[GGA-PBEsol] Pb₄SSe₃ (Pmmm, orthorhombic) (remark: doubtful: it includes the strain energy of another functional's geometry): E_form = -0.53 eV/atom
[PBE+U] Sr2HfTiO6 (I4/m): V/N = 13.2 Å^3/atom
[RPBE] ditantalum pentoxide (Ta₂O₅) (Cmmm, orthorhombic), (001) in-plane biaxial strain of +4.5%, no out-of-plane cell relaxation: orientationally averaged effective hole mass (harmonic average) = 2.288 m_0
[PET-OMAD-S (machine-learned potential)] tetragonal hafnium(IV) oxide, +1% biaxial strain parallel to (001): energy relative to the unstrained structure = 3.758 meV/atom, average in-plane stress (tensile positive) = 5.479 GPa